At the r²SCAN level, Co3Ge4Si3 (Im-3m) shows a theoretical density of 6.73 g/cc, a decomposition energy (negative if stable) of 282 meV atom⁻¹, an atomisation energy per atom of 4.38 eV atom⁻¹ and a N(E_F) of 0.05 per eV per atom.

At the HSE06 level, monoclinic Ca2ZnSb2 (Pm, No. 6) shows a calculated E_g of 0.10 eV.

According to r²SCAN, orthorhombic Na4AuO (Cmcm, No. 63) has a smallest eigenvalue of the plasma frequency tensor of 1.71 eV, an E_p,mid/E_p,max of the three principal plasma energies of 0.81, a flat-surface solar absorptance of 70 %, a negative of the ratio of the real to the imaginary part of the permittivity at 1550 nm of 0.09, a reflectivity R(λ = 1550 nm) of 43 % and a variation of reflectance R with polarisation at 1550 nm of 53 points.

At the r2SCAN+rVV10 level, orthorhombic CaSn2O4 (Imma, No. 74) shows an enthalpy of formation of -2.13 eV atom⁻¹.